Simulation summary

Task: estimate the HSE06 result for Li2Si3O7 (space group Pbcm, no. 57).
Answer: computed smallest direct band-gap energy E_g,dir 7.25 eV

Task: estimate the r²SCAN result for rutile (TiO2).
Answer: computed smallest direct band-gap energy E_g,dir 2.22 eV
As measured, it has a smallest direct gap of 3.2 eV (rutile).

Q: What does HSE06 give for Y2BeO4 (space group Pnma, no. 62)?
A: The computed smallest direct band-gap energy E_g,dir is 5.76 eV.

Q: What does HSE06 give for AgCuZnSiTe4 (space group I-4, no. 82)?
A: The computed smallest direct band-gap energy E_g,dir is 1.01 eV, the theoretical density is 5.65 g/cm3 and the energy relative to competing phases is 12 meV per atom.

Q: What does HSE06 give for NaPt2Se3 (space group P6_3mc, no. 186)?
A: The computed smallest direct band-gap energy E_g,dir is 1.68 eV.

Task: estimate the HSE06 result for Zn2SnGeN4 (space group Pmn2_1, no. 31).
Answer: computed smallest direct band-gap energy E_g,dir 1.98 eV, theoretical density 6.36 g/cm3 and energy relative to competing phases 25 meV per atom

Task: estimate the HSE06 result for BaAu2SiSe4 (space group I222).
Answer: computed smallest direct band-gap energy E_g,dir 1.93 eV, computed band gap with SOC 1.60 eV, theoretical density 6.45 g/cm3 and energy relative to competing phases -8 meV per atom

Task: estimate the HSE06 result for AgPO4 (space group C2/c, no. 15).
Answer: computed smallest direct band-gap energy E_g,dir 2.47 eV

Task: estimate the HSE06 result for CaAlGeH (space group P6_3mc, no. 186).
Answer: computed smallest direct band-gap energy E_g,dir 1.86 eV

Task: estimate the HSE06 result for Ba5NbN5 (space group Pbcm, no. 57).
Answer: computed smallest direct band-gap energy E_g,dir 2.05 eV

Task: estimate the HSE06+D3 result for AgMg2AlS4 (space group I-42m, no. 121).
Answer: computed smallest direct band-gap energy E_g,dir 3.90 eV, theoretical density 3.06 g/cm3 and energy relative to competing phases 51 meV per atom

Q: What does HSE06 give for Mg2CoCr3S8 (space group R-3m, no. 166)?
A: The computed smallest direct band-gap energy E_g,dir is 2.26 eV.

Task: estimate the HSE06 result for Zn2SeS (space group P-4m2).
Answer: computed smallest direct band-gap energy E_g,dir 2.68 eV, computed band gap with SOC 2.58 eV, theoretical density 4.67 g/cm3 and energy relative to competing phases 11 meV per atom

Q: What does r2SCAN+U give for Li5Fe5Cr2O12 (space group C2, no. 5)?
A: The computed smallest direct band-gap energy E_g,dir is 1.13 eV.

Q: What does HSE06 give for La2O2Se (space group P-3m1, no. 164)?
A: The computed smallest direct band-gap energy E_g,dir is 3.62 eV and the computed band gap with SOC is 3.24 eV.

Q: What does HSE06 give for ordered Sc0.5In0.5N (space group P-4m2, no. 115)?
A: The computed smallest direct band-gap energy E_g,dir is 2.92 eV and the computed band gap with SOC is 2.29 eV.